Calculated properties

Li$_4$Sr$_2$CaSi$_2$N$_6$(20$\bar{1}$) surface (Cm) by r²SCAN => surface energy 0.81 J/m2
LaCo$_2$Al$_9$(110) surface (I4$_1$/amd), no spin by r²SCAN => surface energy 1.29 J/m2
Au2InAlS4 (I-42m), (001) surface by r2SCAN+rVV10 (remark: perhaps lowered by a distortion) => surface energy 0.28 J/m2
LiBa$_2$BiTe(11$\bar{2}$8) surface (P6$_3$/mmc) by r2SCAN+rVV10 => surface energy 0.61 J/m2
InSbSe(0001) surface (P3m1) by r2SCAN+rVV10 => surface energy 0.13 J/m2
Fe$_9$Zn(001) surface (Cmmm) by r²SCAN => surface energy 1.71 J/m2
Mn$_4$GeSb(001) surface (P4mm) by r²SCAN => surface energy 0.71 J/m2
AgFe(CO$_3$)(SeO$_3$) (R3), (0001) surface plane by r2SCAN+U+rVV10 (remark: may be polar) => surface energy 0.55 J/m2
ordered NiGe$_{0.75}$Si$_{0.25}$(011) surface (P2$_1$/m), no spin by r²SCAN => surface energy 1.58 J/m2
Li$_6$TaSb$_{17}$O$_{48}$(010) surface (P1) by r²SCAN => surface energy 1.40 J/m2
K4Hf3Ti9N16 (P4mm), (101) surface by r²SCAN => surface energy 1.36 J/m2
Rh3Ga4 (P4/mmm), (112) surface by r2SCAN+rVV10 => surface energy 1.50 J/m2
CaNiO$_3$(120) surface (Pnma), no spin by r²SCAN (remark: may be polar) => surface energy 1.45 J/m2
Be11Al2Si11P24 (C2), (11-1) surface by r²SCAN (remark: may be polar) => surface energy 1.47 J/m2
ZrBi$_3$(001) surface (P2$_1$/m) by r2SCAN+D4 => surface energy 0.21 J/m2
MgCu3 (Pm-3m), (211) surface by r²SCAN => surface energy 1.38 J/m2
Cu3O2(O2) (P-1), (001) surface by r2SCAN+U+rVV10 => surface energy 1.09 J/m2
TaMo$_3$N$_6$(11$\bar{2}$4) surface (P6$_3$/mcm) by r²SCAN => surface energy 2.13 J/m2
Au3Zn (Cmce), (101) surface by r²SCAN => surface energy 0.96 J/m2
Na$_2$YBiTe$_4$(001) surface (P2/m) by r2SCAN+rVV10 => surface energy 0.44 J/m2
LiSr$_3$AlAs$_2$Se$_2$(10$\bar{2}$) surface (P2/m) by r2SCAN+rVV10 => surface energy 0.66 J/m2
BiAlS$_2$(001) surface (P2/c) by r²SCAN => surface energy 0.35 J/m2
CuSe(0001) surface (P6$_3$mc) by r²SCAN => surface energy 0.34 J/m2
TaSi$_2$P$_2$SeS(001) surface (Pnma) by r²SCAN => surface energy 0.95 J/m2